{"compound": "Cu₄Pd₅Cr₃", "space_group": "Pmmn", "method": "GGA-PBE", "largest spin moment on one atom [μB]": 3.270}
{"compound": "ordered MgSn₀.₅Si₀.₅N₂", "space_group": "I4̄", "method": "GGA-PBEsol", "hole mass (harmonic mean over directions) [m_e]": 1.062, "shear modulus (Hill average) [GPa]": 76.65, "Young's modulus (Hill average) [GPa]": 196.9, "elastic constant C11 [GPa]": 226.7, "elastic constant C12 [GPa]": 103.3}